| compound | symmetry | system | theory | remark | result | measured |
|---|---|---|---|---|---|---|
| MgZr3Sc3Sn | Pm | - | HSE06 hybrid DFT | - | theoretical E$_g$ 0.00 eV | - |
| Al$_8$Ni | I4/mmm | neutral Al monovacancy (next to 10 Al and 2 Ni), periodic cell with 27 atoms | vdW-DF-cx | doubtful | near-Fermi-level density of states (DOS, window half-width ≈ 0.4 eV) 0.458 states/eV per atom | - |
| CaF2-type platinum dialuminide (311) surface | - | t$_{film}$ = 3.6 Å | GGA-PBEsol | - | near-Fermi-level density of states (DOS, window half-width ≈ 0.2 eV) 0.679 states/eV per atom | - |
| Pt$_{12}$VNbTi$_2$ | I4/mmm | - | r2SCAN meta-GGA | - | near-Fermi-level density of states (DOS, window half-width ≈ 0.4 eV) 0.585 states/eV per atom; spin polarization ratio near the Fermi energy 30.52 %; maximum atom-resolved spin moment 2.017 μB; mixing energy relative to TiVPt$_6$ and TiNbPt$_6$ in the P4/mmm structure -22.72 meV atom⁻¹ | - |
| α-osmium tetraphosphide (010) surface | - | t$_{film}$ = 4.7 Å | HSE06 hybrid DFT | - | theoretical E$_g$^dir 0.877 eV | bulk OsP4 (h, triclinic, P-1): band gap 0.6 eV (powder, 450 to 500 K, thermal gap, twice the resistivity activation energy, resistivity vs temperature) |
| Zn$_3$SeTe$_2$ (10$\bar{1}$0) surface | P6$_3$mc | t$_{film}$ = 7.2 Å | HSE12 | - | theoretical E$_g$^dir 2.707 eV | - |
| CoPd2 | C2/m | - | HSE06 hybrid DFT | - | near-Fermi-level density of states (DOS, window half-width ≈ 0.2 eV) 0.305 states/eV per atom; spin polarization ratio near the Fermi energy -31.97 %; maximum atom-resolved spin moment 2.483 μB | - |
| NbSe2 | P63/mmc | Li substituting for Nb (site 1 of 2), 1 in 12 | rVV10 | - | near-Fermi-level density of states (DOS, window half-width ≈ 0.4 eV) 0.647 states/eV per atom | - |
| AgCNS | Pnnm | Se substituting for N, 1 in 8 | TM | doubtful: it includes the strain energy of another functional's geometry | ΔE$_{sub}$ 1.96 eV | - |
| rock-salt indium monoarsenide | - | Ni-on-In substitution, 1 in every 16 substituted | MACE-MPA-0 (machine-learned potential) | - | ΔE$_{sub}$ -0.30 eV | - |
| scheelite-type BaMoO4 | I41/a | Pb substituting for Mo, 1 in 4 | TM | doubtful: it includes the strain energy of another functional's geometry | ΔE$_{sub}$ 9.33 eV | - |
| Hf$_3$Se$_4$ | C2/m | - | PET-OMat-S (machine-learned potential) | without LO-TO splitting | top zone-centre optical mode 217 cm^-1 | - |
| delafossite copper indium oxide | - | Ir-on-Cu substitution, 1 in every 13 substituted | r2SCAN meta-GGA | - | total magnetization of the cell 2 μB | - |
| Al$_3$Ga$_2$ | R$\bar{3}$m | neutral Al monovacancy (next to 9 Al and 3 Ga), periodic cell with 65 atoms | GGA-PBEsol | - | average nearest-neighbor outward relaxation at the defect site -0.058 Å; largest displacement of a host atom 0.108 Å | - |
| Zr2VSe6 | - | neutral Zr-on-V antisite in a sheet, 36-atom cell | GGA-PBEsol | - | WF 5.46 eV | - |
| Au$_2$Nb$_3$ | I4/mmm | - | r2SCAN meta-GGA | - | near-Fermi-level density of states (DOS, window half-width ≈ 0.4 eV) 0.624 states/eV per atom | - |